We ran r2SCAN+rVV10 on Pmmn Cu3Al(100) on Fm-3m CaF2(111) (remark: this method failed a lab check: work of separation) and found that its work of separation is 0.504 J m-2.
When Fm-3m TaC(100) on Cmce BaB2Se6(001) is calculated with r2SCAN+rVV10 (remark: this method failed a lab check: work of separation), the work of separation is 0.641 J m-2.
When KCl (110) deposited on MgB$_4$ (101), lattice match 2 is calculated with r2SCAN+rVV10, the work of separation is 0.683 J m-2, the shortest film–substrate distance is 2.38 angstrom and the interface dipole is -0.506 eV.
We ran r2SCAN+rVV10 on Li$_3$PO$_4$ (100) deposited on ScAlN$_2$ (100) [wurtzite (11-20)] and found that its work of separation is 1.01 J m-2, its shortest film–substrate distance is 1.90 angstrom and its interface dipole is -1.29 eV.
We ran r2SCAN+rVV10 on SrHfO$_3$ (010) deposited on FeP$_2$ (101) and found that its work of separation is 1.65 J m-2, its shortest film–substrate distance is 1.72 angstrom and its interface dipole is -1.35 eV.
When Fm-3m Pt(111) on P4/mmm TiAl(101) is calculated with r2SCAN+rVV10, the work of separation is 5.95 J m-2, the shortest film–substrate distance is 2.58 angstrom and the work function of the film minus that of the substrate is 1.40 eV.
When Pm-3m KZnF3(100) on F-43m CuI(110) is calculated with r2SCAN+rVV10, the work of separation is 0.284 J m-2, the shortest film–substrate distance is 2.11 angstrom and the interface dipole is 0.152 eV.
We ran r2SCAN+rVV10 on R-3 CaMgC2O6(10-14) on R-3c InBO3(10-14) and found that its work of separation is 1.70 J m-2, its shortest film–substrate distance is 2.05 angstrom and its interface dipole is -0.990 eV.